Task: estimate the PBEsol result for Mg3Ag2Se4 [P-43m].
Answer: C44 13.59 GPa, Voigt-Reuss-Hill Poisson ratio ν_VRH 0.388, speed of sound (longitudinal, polycrystalline) 3.853 km/s, aggregate shear-wave velocity VS 1.648 km/s and Debye temperature from elastic constants 190.1 K

Task: estimate the PET-OMat-S (machine-learned potential) result for LaPd2Si [R-3m].
Answer: C44 11.40 GPa, Voigt-Reuss-Hill Poisson ratio ν_VRH 0.400, speed of sound (longitudinal, polycrystalline) 3.940 km/s, aggregate shear-wave velocity VS 1.611 km/s and Debye temperature from elastic constants 198.8 K